Simulation summary

non-crystalline SiCN hydrogenated to 39 at.% H (cell formula Si36N22C28H54), reaction Si-CH3 + H2S → Si-SH + CH4 of one molecule with one Si-CH3 bond, at one 1.88 Å bond picked for a low transition state, with the attacked Si bonded to 1 N and 3 C, and the leaving C to 3 H and 1 Si at angles of 106°, 112° and 116° to the bond | r²SCAN+rVV10 (remark: not checked against measurements; the glass is a bond-switching model) | energy of the pre-reaction complex relative to the gas-phase molecule and the bare glass: -0.40 eV
organosilicate glass (SiCOH) with CH3/Si = 2/3 (Si27C18O45H54 model), reaction Si-O + NH3 → Si-NH2 + H-O of one molecule with one Si-O bond, at one 1.63 Å bond picked as typical, with the attacked Si bonded to 3 O and 1 C, and the leaving O to 2 Si at an angle of 148° to the bond | rev-vdW-DF2 on r²SCAN+rVV10 geometries (remark: not checked against measurements; the glass is a bond-switching model) | energy of the pre-reaction complex relative to the gas-phase molecule and the bare glass: -0.09 eV